Computed values

| Compound | Case | Theory | Remark | Result |
|---|---|---|---|---|
| V_O with added N near the a-SiO2/a-InGaZnO4 interface | 0.8 Å into the a-InGaZnO4 from interface 1 | HSE06 | one site in one model | total spin magnetization in charge state +1 0.00 μB; shortest bond distance from the N atom, to a neighbouring O, charge state +1 1.515 Å; intrinsic atomic orbital charge, N atom, q = +1 -0.60 e |
| bare Rh(111) slab | N atom (bonded to 2 N, and to Rh of the surface) of intact adsorbed benzotriazole, at a coverage of 1.01/nm² | r2SCAN ΔSCF on r2SCAN+rVV10 geometries | not checked against measurements | core-level N 1s binding-energy shift (relative to N bonded to 2 N in gaseous benzotriazole, after adding the adsorbate-free surface's work function) -1.87 eV; initial-state part of the N 1s shift (relative to N bonded to 2 N in gaseous benzotriazole, after adding the adsorbate-free surface's work function) 1.37 eV; final-state (screening) part of the N 1s shift (relative to N bonded to 2 N in gaseous benzotriazole, after adding the adsorbate-free surface's work function) -3.24 eV |